Simulation summary

2H-WSe2 (P63/mmc) with P on 2.08% of the Se sites (6.7×10²⁰ cm⁻³), bulk layered crystal, periodic array of neutral dopants, at the undoped r2SCAN+rVV10 lattice, no spin-orbit coupling by r2SCAN on r2SCAN+rVV10 geometries (remark: not checked against measurements) => shift on doping of the lowest level into which the valence band edge splits -0.564 eV, spectral weight of the lowest level into which the valence band edge splits 10 %, shift on doping of the second-lowest level into which the valence band edge splits 0.117 eV, spectral weight of the second-lowest level into which the valence band edge splits 89 %
2H-MoTe<sub>2</sub> (P63/mmc) containing 1.6×10²¹ cm⁻³ substitutional O_Te defects (6.25% of Te sites), layered bulk crystal, periodic neutral dopants, pristine r2SCAN+rVV10 cell, no SOC by LAK on r2SCAN+rVV10 geometries (remark: not checked against measurements) => shift on doping of the lowest level into which the valence band edge splits -0.444 eV, spectral weight of the lowest level into which the valence band edge splits 28 %, shift on doping of the second-lowest level into which the valence band edge splits 0.327 eV, spectral weight of the second-lowest level into which the valence band edge splits 61 %
2H-MoSe<sub>2</sub> (P63/mmc) with a substitutional Mn_Mo density of 6.7×10²⁰ cm⁻³ (4.17% of the Mo sublattice), 3D bulk layered phase, charge-neutral ordered dopants, undoped r2SCAN+rVV10 cell, mm2 dopant site, no spin-orbit by LAK on r2SCAN+rVV10 geometries (remark: not checked against measurements; another form is close in energy, and other methods may prefer it; the valence band edge is ill-defined) => shift on doping of the lowest level into which the valence band edge splits (majority spin) -0.205 eV, spectral weight of the lowest level into which the valence band edge splits (majority spin) 55 %, shift on doping of the second-lowest level into which the valence band edge splits (majority spin) 0.147 eV, spectral weight of the second-lowest level into which the valence band edge splits (majority spin) 29 %, shift on doping of the third-lowest level into which the valence band edge splits (majority spin) 0.584 eV, spectral weight of the third-lowest level into which the valence band edge splits (majority spin) 13 %
α-Ga<sub>2</sub>O<sub>3</sub> (R-3c) doped with Ce on 6.25% of the Ga sites (2.6×10²¹ cm⁻³), neutral dopants in a periodic supercell, undoped r2SCAN lattice parameters, without SOC by DFT-r2SCAN (remark: not checked against measurements; dopant states pin the Fermi level, so the carrier count is an estimate) => shift on doping of the lowest level into which the valence band edge splits (majority spin) -0.110 eV, spectral weight of the lowest level into which the valence band edge splits (majority spin) 27 %, shift on doping of the second-lowest level into which the valence band edge splits (majority spin) -0.026 eV, spectral weight of the second-lowest level into which the valence band edge splits (majority spin) 51 %
2H-WSe<sub>2</sub> (P63/mmc) with a substitutional Sn_W density of 6.7×10²⁰ cm⁻³ (4.17% of the W sublattice), bulk layered crystal, neutral dopants (q = 0) in a periodic array, cell vectors fixed at the undoped r2SCAN+rVV10 lattice, site symmetry -6m2, no spin-orbit interaction by r2SCAN on r2SCAN+rVV10 geometries (remark: not checked against measurements; another form is close in energy, and other methods may prefer it) => shift on doping of the lowest level into which the valence band edge splits (minority spin) -0.261 eV, spectral weight of the lowest level into which the valence band edge splits (minority spin) 35 %, shift on doping of the second-lowest level into which the valence band edge splits (minority spin) -0.014 eV, spectral weight of the second-lowest level into which the valence band edge splits (minority spin) 52 %
Sb-substituted GaN (P63mc, N-site dopant fraction 2.78%, dopant concentration 1.2×10²¹ cm⁻³), neutral dopants in a periodic supercell, undoped r2SCAN lattice parameters, without SOC by HSE06 on r2SCAN geometries (remark: not checked against measurements) => shift on doping of the lowest level into which the valence band edge splits -0.158 eV, spectral weight of the lowest level into which the valence band edge splits 78 %, shift on doping of the second-lowest level into which the valence band edge splits 1.279 eV, spectral weight of the second-lowest level into which the valence band edge splits 15 %
bulk BAs (F-43m) in which O substitutes for 3.12% of the As (N_O = 1.1×10²¹ cm⁻³), periodic doping, neutral dopants in a C<sub>2v</sub> configuration, cell held at the pristine r2SCAN size and shape, no spin-orbit interaction by HSE06 on r2SCAN geometries (remark: not checked against measurements; another form is close in energy, and other methods may prefer it) => shift on doping of the lowest level into which the valence band edge splits (majority spin) -0.269 eV, spectral weight of the lowest level into which the valence band edge splits (majority spin) 13 %, shift on doping of the second-lowest level into which the valence band edge splits (majority spin) -0.201 eV, spectral weight of the second-lowest level into which the valence band edge splits (majority spin) 30 %, shift on doping of the third-lowest level into which the valence band edge splits (majority spin) -0.139 eV, spectral weight of the third-lowest level into which the valence band edge splits (majority spin) 24 %
Mn-substituted Si (Fd-3m, dopant site fraction 3.12%, dopant density 1.5×10²¹ cm⁻³), neutral dopants in a periodic supercell, undoped r2SCAN lattice parameters, without SOC by TASK on r2SCAN geometries (remark: not checked against measurements; its carriers are neither clearly free nor bound; the valence band edge is ill-defined) => shift on doping of the lowest level into which the valence band edge splits (majority spin) -0.612 eV, spectral weight of the lowest level into which the valence band edge splits (majority spin) 41 %, shift on doping of the second-lowest level into which the valence band edge splits (majority spin) 0.892 eV, spectral weight of the second-lowest level into which the valence band edge splits (majority spin) 53 %